| Formula | Space group | System | Functional | Remark | Result |
|---|---|---|---|---|---|
| AgAuGaAlTe4 | I-4 | temperature: 300 | Boltzmann equation in r2SCAN | - | mean lattice thermal conductivity at 300 K by the Boltzmann equation in r2SCAN 0.44 W/(m K); lattice thermal conductivity in its worst direction at 300 K by the Boltzmann equation in r2SCAN 0.36 W/(m K); ratio of the best direction's lattice thermal conductivity to the worst's at 300 K by the Boltzmann equation in r2SCAN 1.32; mean width of the phonons, as a share of their frequency, at 300 K by the Boltzmann equation in r2SCAN 7.82 %; share of the lattice thermal conductivity that is tunnelling between modes at 300 K by the Boltzmann equation in r2SCAN 23.47 % |
| Y3LaO6 | Ia-3, cubic | temperature: 300 | Boltzmann equation in r2SCAN | - | mean lattice thermal conductivity at 300 K by the Boltzmann equation in r2SCAN 6.96 W/(m K); lattice thermal conductivity in r2SCAN at 300 K in the worst direction 7.00 W/(m K); ratio of the best direction's lattice thermal conductivity to the worst's at 300 K by the Boltzmann equation in r2SCAN 1.00; mean width of the phonons, as a share of their frequency, at 300 K by the Boltzmann equation in r2SCAN 1.70 %; share of the lattice thermal conductivity that is tunnelling between modes at 300 K by the Boltzmann equation in r2SCAN 9.00 % |
| Be3B8O6N6 | Pmm2, orthorhombic | temperature: 300 | Boltzmann equation in r2SCAN | - | mean lattice thermal conductivity at 300 K by the Boltzmann equation in r2SCAN 26.64 W/(m K); lattice thermal conductivity in its worst direction at 300 K by the Boltzmann equation in r2SCAN 9.32 W/(m K); ratio of the best direction's lattice thermal conductivity to the worst's at 300 K by the Boltzmann equation in r2SCAN 5.76; mean width of the phonons, as a share of their frequency, at 300 K by the Boltzmann equation in r2SCAN 1.64 %; share of the lattice thermal conductivity that is tunnelling between modes at 300 K by the Boltzmann equation in r2SCAN 3.14 % |
| ZrCuSiAs-type ZnLaAsO | P4/nmm, tetragonal | temperature: 300 | Boltzmann equation in r2SCAN | - | mean lattice thermal conductivity at 300 K by the Boltzmann equation in r2SCAN 5.95 W/(m K); lattice thermal conductivity in r2SCAN at 300 K in the worst direction 3.07 W/(m K); ratio of the lattice thermal conductivity in r2SCAN at 300 K in the best direction to that in the worst 2.4; mean width of the phonons, as a share of their frequency, in r2SCAN at 300 K 2.0 %; share of the lattice thermal conductivity that is tunnelling between modes at 300 K by the Boltzmann equation in r2SCAN 2.39 % |
| AlZnCsAs2 | I-4m2, tetragonal | temperature: 300 | Boltzmann equation in r2SCAN | - | mean lattice thermal conductivity at 300 K by the Boltzmann equation in r2SCAN 3.04 W/(m K); lattice thermal conductivity in its worst direction at 300 K by the Boltzmann equation in r2SCAN 1.31 W/(m K); ratio of the best direction's lattice thermal conductivity to the worst's at 300 K by the Boltzmann equation in r2SCAN 2.98; mean width of the phonons, as a share of their frequency, in r2SCAN at 300 K 1.7 %; share of the lattice thermal conductivity that is tunnelling between modes at 300 K by the Boltzmann equation in r2SCAN 2.60 % |
| GaAg2Rb3S4 | P21/c, monoclinic | temperature: 300 | Boltzmann equation in r2SCAN+rVV10 | - | mean lattice thermal conductivity at 300 K by the Boltzmann equation in r2SCAN 0.41 W/(m K); lattice thermal conductivity in its worst direction at 300 K by the Boltzmann equation in r2SCAN 0.36 W/(m K); ratio of the best direction's lattice thermal conductivity to the worst's at 300 K by the Boltzmann equation in r2SCAN 1.26; mean width of the phonons, as a share of their frequency, in r2SCAN with dispersion forces at 300 K 5.1 %; share of the lattice thermal conductivity that is tunnelling between modes in r2SCAN with dispersion forces at 300 K 43 % |
| Be8BaAs2P4 | Immm, orthorhombic | temperature: 300 | Boltzmann equation in r2SCAN+rVV10 | without scattering by electrons | mean lattice thermal conductivity at 300 K by the Boltzmann equation in r2SCAN 8.83 W/(m K); lattice thermal conductivity in r2SCAN with dispersion forces at 300 K in the worst direction 2.84 W/(m K); ratio of the lattice thermal conductivity in r2SCAN with dispersion forces at 300 K in the best direction to that in the worst 4.2 |
| CaScB3O7 | Cmm2 | temperature: 300 | Boltzmann equation in r2SCAN | - | mean lattice thermal conductivity at 300 K by the Boltzmann equation in r2SCAN 11.25 W/(m K); lattice thermal conductivity in r2SCAN at 300 K in the worst direction 10.3 W/(m K); ratio of the best direction's lattice thermal conductivity to the worst's at 300 K by the Boltzmann equation in r2SCAN 1.22; mean width of the phonons, as a share of their frequency, at 300 K by the Boltzmann equation in r2SCAN 1.13 %; share of the lattice thermal conductivity that is tunnelling between modes at 300 K by the Boltzmann equation in r2SCAN 6.28 % |
| MnGeO4 | Cmmm, orthorhombic | temperature: 300, grain: 20 | Boltzmann equation in r2SCAN | without scattering by spins | mean lattice thermal conductivity at 300 K by the Boltzmann equation in r2SCAN 45.38 W/(m K); lattice thermal conductivity in its worst direction at 300 K by the Boltzmann equation in r2SCAN 31.13 W/(m K); ratio of the best direction's lattice thermal conductivity to the worst's at 300 K by the Boltzmann equation in r2SCAN 2.11; mean lattice thermal conductivity in r2SCAN at 300 K in grains of 20 nm 13.1 W/(m K) |
| behierite (tantalum borate) | - | temperature: 300, grain: 1000 | Boltzmann equation in r2SCAN | - | mean lattice thermal conductivity at 300 K by the Boltzmann equation in r2SCAN 46.10 W/(m K); lattice thermal conductivity in its worst direction at 300 K by the Boltzmann equation in r2SCAN 43.13 W/(m K); ratio of the best direction's lattice thermal conductivity to the worst's at 300 K by the Boltzmann equation in r2SCAN 1.21; mean width of the phonons, as a share of their frequency, at 300 K by the Boltzmann equation in r2SCAN 0.65 %; share of the lattice thermal conductivity that is tunnelling between modes at 300 K by the Boltzmann equation in r2SCAN 0.98 %; mean lattice thermal conductivity in grains of 1000 nm at 300 K by the Boltzmann equation in r2SCAN 35.23 W/(m K) |
| SnMgRb2Te4 | I-42m, tetragonal | temperature: 300 | Boltzmann equation in r2SCAN+rVV10 | - | mean lattice thermal conductivity at 300 K by the Boltzmann equation in r2SCAN 1.21 W/(m K); lattice thermal conductivity in its worst direction at 300 K by the Boltzmann equation in r2SCAN 0.91 W/(m K); ratio of the best direction's lattice thermal conductivity to the worst's at 300 K by the Boltzmann equation in r2SCAN 1.98; mean width of the phonons, as a share of their frequency, in r2SCAN with dispersion forces at 300 K 1.8 %; share of the lattice thermal conductivity that is tunnelling between modes in r2SCAN with dispersion forces at 300 K 5.00 % |
| Nb2SiTe4 | P21/c, monoclinic | temperature: 300 | Boltzmann equation in r2SCAN+rVV10 | - | mean lattice thermal conductivity at 300 K by the Boltzmann equation in r2SCAN 12.18 W/(m K); lattice thermal conductivity in r2SCAN with dispersion forces at 300 K in the worst direction 1.52 W/(m K); ratio of the best direction's lattice thermal conductivity to the worst's at 300 K by the Boltzmann equation in r2SCAN 11.94; mean width of the phonons, as a share of their frequency, in r2SCAN with dispersion forces at 300 K 0.7 %; share of the lattice thermal conductivity that is tunnelling between modes at 300 K by the Boltzmann equation in r2SCAN 1.36 % |
| Ba2Pb3O8 | C2/m | temperature: 300 | Boltzmann equation in r2SCAN | - | mean lattice thermal conductivity at 300 K by the Boltzmann equation in r2SCAN 4.57 W/(m K); lattice thermal conductivity in its worst direction at 300 K by the Boltzmann equation in r2SCAN 3.79 W/(m K); ratio of the best direction's lattice thermal conductivity to the worst's at 300 K by the Boltzmann equation in r2SCAN 1.44; mean width of the phonons, as a share of their frequency, at 300 K by the Boltzmann equation in r2SCAN 2.66 %; share of the lattice thermal conductivity that is tunnelling between modes at 300 K by the Boltzmann equation in r2SCAN 5.24 % |
| Ba4PtP2 | I-42d | temperature: 300 | Boltzmann equation in r2SCAN+rVV10 | - | mean lattice thermal conductivity at 300 K by the Boltzmann equation in r2SCAN 1.16 W/(m K); lattice thermal conductivity in its worst direction at 300 K by the Boltzmann equation in r2SCAN 1.12 W/(m K); ratio of the best direction's lattice thermal conductivity to the worst's at 300 K by the Boltzmann equation in r2SCAN 1.11; mean width of the phonons, as a share of their frequency, at 300 K by the Boltzmann equation in r2SCAN 2.37 %; share of the lattice thermal conductivity that is tunnelling between modes at 300 K by the Boltzmann equation in r2SCAN 12.82 % |
| BiSrBaI | R3m, rhombohedral | temperature: 300 | Boltzmann equation in r2SCAN+rVV10 | - | mean lattice thermal conductivity at 300 K by the Boltzmann equation in r2SCAN 1.04 W/(m K); lattice thermal conductivity in its worst direction at 300 K by the Boltzmann equation in r2SCAN 0.78 W/(m K); ratio of the best direction's lattice thermal conductivity to the worst's at 300 K by the Boltzmann equation in r2SCAN 1.49; mean width of the phonons, as a share of their frequency, at 300 K by the Boltzmann equation in r2SCAN 2.96 %; share of the lattice thermal conductivity that is tunnelling between modes at 300 K by the Boltzmann equation in r2SCAN 5.29 % |
| AlGaO3 | R-3, rhombohedral | temperature: 300 | Boltzmann equation in r2SCAN | - | mean lattice thermal conductivity at 300 K by the Boltzmann equation in r2SCAN 16.08 W/(m K); lattice thermal conductivity in r2SCAN at 300 K in the worst direction 15.3 W/(m K); ratio of the best direction's lattice thermal conductivity to the worst's at 300 K by the Boltzmann equation in r2SCAN 1.15; mean width of the phonons, as a share of their frequency, at 300 K by the Boltzmann equation in r2SCAN 1.25 %; share of the lattice thermal conductivity that is tunnelling between modes at 300 K by the Boltzmann equation in r2SCAN 2.87 % |